Formula & Symmetry & Functional & Result \\
\hline
Li4NiTaO6 & C2 & r2SCAN+U & energy above hull (E$_{hull}$) 31 meV per atom; ρ 5.64 g/cm^3; ΔE$_f$ with SOC -2.329 eV per atom \\
tetragonal Sc$_5$Mg$_2$Hf & I4/mmm, #139 & DFT-r2SCAN & imaginary dielectric function ε$_2$ (interband only) at 3 eV 9.9; imaginary dielectric function ε$_2$ (interband only) at 5 eV 4.7 \\
tetragonal Ti$_2$CoAg & P4/mmm, #123 & DFT-r2SCAN & electron occupation of the 3d subshell per titanium atom 3.0; centre of gravity of the occupied Ti 3d states with respect to the Fermi energy -1.74 eV; electron occupation of the 3d subshell per cobalt atom 7.8; centre of gravity of the occupied Co 3d states with respect to the Fermi energy -2.51 eV; electron occupation of the 4d subshell per silver atom 9.7; centre of gravity of the occupied Ag 4d states with respect to the Fermi energy -5.39 eV \\
SrFe4O8 & P-1 & r2SCAN+U & elastic stiffness constant C$_{24}$ 0.5 GPa; elastic stiffness constant C$_{25}$ 1.7 GPa; elastic stiffness constant C$_{26}$ -4.5 GPa; elastic stiffness constant C$_{34}$ -3.5 GPa; elastic stiffness constant C$_{35}$ 1.6 GPa; elastic stiffness constant C$_{36}$ -1.1 GPa \\
monoclinic Ca₃N₆PuU₂ & C2/m, No. 12 & DFT-HSE06 & theoretical band gap 0.00 eV \\
rhombohedral BaSr$_2$Pt$_7$B$_2$ & R-3m, #166 & DFT-r2SCAN & elastic stiffness constant C$_{11}$ 226 GPa; elastic stiffness constant C$_{12}$ 89.3 GPa; elastic stiffness constant C$_{13}$ 84.0 GPa; elastic stiffness constant C$_{33}$ 236 GPa; elastic stiffness constant C$_{44}$ 44.4 GPa; elastic stiffness constant C$_{14}$ 6.1 GPa \\
tetragonal HfZr$_2$Ir & I-42m, #121 & DFT-r2SCAN & formation energy per atom -0.57 eV per atom \\
hexagonal YAu$_4$Sn & P6/mmm, #191 & DFT-r2SCAN & N(E$_F$) including spin-orbit coupling 0.41 per eV per atom \\
orthorhombic Ba$_2$CaBi$_2$ & Cmc2$_1$, #36 & r2SCAN+rVV10 & bulk modulus B$_0$ 26 GPa \\
orthorhombic Zr$_3$Ru & Cmcm, #63 & DFT-r2SCAN & real part of the dielectric function at 633 nm 0.78; imaginary part of the dielectric function at 633 nm 23 \\
tetragonal WCrNi$_{14}$ & P4/mmm, #123 & DFT-r2SCAN & principal component of the electric field gradient at the tungsten site -1.32 ×10²¹ V/m²; η$_Q$(W) 0.00; principal component of the electric field gradient at the chromium site 0.04 ×10²¹ V/m²; η$_Q$(Cr) 0.00; size of the Cr NMR quadrupolar coupling C$_Q$ 0.151 MHz; position of the highest-frequency peak in the chromium NQR spectrum 0.076 MHz \\
triclinic Rb$_3$CaF$_6$ & P-1, #2 & DFT-r2SCAN & atomic volume 20.1 Å^3/atom \\
monoclinic Tl$_3$In$_2$GaI$_6$ & C2/m, #12 & r2SCAN+rVV10 & formation energy per atom -0.55 eV per atom \\
trigonal ordered Rb$_{0.5}$Na$_{0.5}$GeAs & P3m1, #156 & r2SCAN+rVV10 & effective mass of holes in the a–b plane 1.7 m0; c-axis hole effective mass 0.12 m0 \\
triclinic C$_{21}$H$_{15}$BrN$_2$S & P-1, #2 & r2SCAN+rVV10 shifted to the HSE06 gap & n(0) 1.94; optical dielectric constant 3.78; refractive index at 589 nm 2.09; static electronic birefringence 0.449; birefringence (λ = 589 nm) 0.681; lowest photon energy with direct absorption coefficient α$_{dir}$ ≥ 1 μm⁻¹ 2.91 eV \\
tetragonal Pd$_2$AuGa & P4/mmm, #123 & DFT-r2SCAN & average Bader volume of Pd 15.7 Å3; average Bader volume of Au 17.8 Å3; average Bader volume of Ga 12.1 Å3 \\